First-principles data

Task: estimate the RPBE//rev-vdW-DF2 result for O2 on Cp-precovered Ir(111) (1.2 Cp/nm²) (1.61 nm² surface supercell) (remark: the same calculation in rev-vdW-DF2 missed its lab check on clean surfaces).
Answer: adsorption energy (negative if bound) -0.78 eV

Task: estimate the LDA + Kubo-Greenwood on PBEsol geometries result for Ir30Ta45N25 (amorphous) (static configuration from a melt quench) (remark: the same calculation in r2SCAN missed its lab check on glasses; a learned potential made the glass).
Answer: residual resistivity 221 μΩ cm